{"compound": "(001) CaGe6Mn4 surface", "space_group": "I-42m, No. 121", "system": "4.4 Å film", "method": "DFT-PBEsol", "net magnetic moment μ [μB per atom]": 0.89}
{"compound": "NdIrInAl4", "space_group": "P4/mmm", "method": "DFT-r2SCAN", "net magnetic moment μ [μB per atom]": 0.45}
{"compound": "RuCoCuAl", "space_group": "F-43m", "method": "DFT-PBEsol", "net magnetic moment μ [μB per atom]": 0.37}
{"compound": "B2IrNi3", "system": "(100) surface slab, about 11 Å thick ({111} on the underlying cubic axes), with Co for the outermost Ir", "method": "DFT-PBEsol", "net magnetic moment μ [μB per atom]": 0.09}
{"compound": "(110) Mn4Ti5W surface", "space_group": "P4/mmm, No. 123", "system": "6.3 Å film", "method": "DFT-PBEsol", "net magnetic moment μ [μB per atom]": 0.43}
{"compound": "MnNi9Pt2", "system": "(0001) surface slab, about 12 Å thick ({111} on the underlying cubic axes), with Fe for the outermost Ni", "method": "DFT-r2SCAN", "net magnetic moment μ [μB per atom]": 1.50}
{"compound": "Fe2GeMn", "system": "(110) surface slab, about 8 Å thick, with Co for the outermost Fe", "method": "DFT-PBEsol", "net magnetic moment μ [μB per atom]": 1.45}
{"compound": "TbNi2B2C", "space_group": "I4/mmm", "system": "(100) surface, 5.2 Å film", "method": "DFT-PBEsol", "net magnetic moment μ [μB per atom]": 0.99}
{"compound": "(100) Co2PdSi2 surface", "space_group": "P4/mbm, No. 127", "system": "6.6 Å film", "method": "vdW-DF-C09", "net magnetic moment μ [μB per atom]": 0.16}
{"compound": "NdO4Sc", "space_group": "Cm, No. 8", "method": "DFT-r2SCAN", "net magnetic moment μ [μB per atom]": 0.50}
{"compound": "MnFeCoPd", "space_group": "P4mm", "system": "(110) surface, 7.7 Å film", "method": "BLYP", "net magnetic moment μ [μB per atom]": 2.04}
{"compound": "Co2Sc", "space_group": "P6_3/mmc, No. 194", "method": "r2SCAN+rVV10", "net magnetic moment μ [μB per atom]": 0.83}
{"compound": "CoPdAu2Ni3", "space_group": "Imm2", "method": "DFT-r2SCAN", "net magnetic moment μ [μB per atom]": 0.60}
{"compound": "(100) Co3Ni2Pt3 surface", "space_group": "Immm, No. 71", "system": "9.1 Å film", "method": "DFT-HSE06", "remark": "doubtful: the cells may be in different spin or electronic states, so their differences needn't come from the stated change", "net magnetic moment μ [μB per atom]": 1.17}
{"compound": "Cu2GeNiO5", "space_group": "C2/m, No. 12", "method": "DFT-HSE06", "net magnetic moment μ [μB per atom]": 0.44}
{"compound": "(100) O4VZn2 surface", "space_group": "C2/m, No. 12", "system": "5.1 Å film", "method": "DFT-r2SCAN", "net magnetic moment μ [μB per atom]": 0.14}
{"compound": "Co2PtPd", "space_group": "P4/nmm", "system": "(100) surface, 8.0 Å film", "method": "GAM", "net magnetic moment μ [μB per atom]": 1.17}
{"compound": "MnAu3", "space_group": "P63/mmc", "system": "(0001) surface, 11.7 Å film", "method": "optPBE-vdW", "remark": "not the ground state", "net magnetic moment μ [μB per atom]": 1.12}
{"compound": "CoPt7", "space_group": "Fm-3m, No. 225", "method": "WC", "net magnetic moment μ [μB per atom]": 0.46}
{"compound": "CoPtSnU2", "space_group": "Pmc2_1, No. 26", "method": "MS0", "remark": "doubtful", "net magnetic moment μ [μB per atom]": 0.52}
{"compound": "Fe8N", "system": "(101) surface slab, about 8 Å thick, with Mn for the outermost Fe", "method": "optPBE-vdW", "net magnetic moment μ [μB per atom]": 2.09}
{"compound": "CoSnZn", "system": "(100) surface slab, about 10 Å thick (on the ordered crystal's own axes), with Fe for the outermost Co", "method": "DFT (LDA)", "net magnetic moment μ [μB per atom]": 0.31}
{"compound": "Mn3Cr7FeSi5", "space_group": "R3m", "method": "DFT-PBEsol", "remark": "doubtful", "net magnetic moment μ [μB per atom]": 0.13}
{"compound": "AlNi8", "space_group": "I4/mmm, No. 139", "method": "DFT-HSE06", "net magnetic moment μ [μB per atom]": 0.61}